DFT results

Task: estimate the rev-vdW-DF2 result for CH₃C(O)NCH on Ru(0001).
Answer: smallest bond length between C of the adsorbate and Ru of the surface 2.03 Å, smallest bond length between N of the adsorbate and Ru of the surface 2.14 Å, smallest bond length between O of the adsorbate and Ru of the surface 2.17 Å, largest C-H bond length inside the adsorbate 1.10 Å, largest C-N bond length inside the adsorbate 1.39 Å and C–C bond length in the adsorbate 1.49 Å

Task: estimate the rev-vdW-DF2 result for CH₃CCCCH₂ adsorbate on Ru/Si-terminated RuSi(110) in the CsCl structure.
Answer: smallest bond length between C of the adsorbate and Ru of the surface 2.10 Å, smallest bond length between C of the adsorbate and Si of the surface 1.88 Å and maximum C–C bond distance in the adsorbate 1.51 Å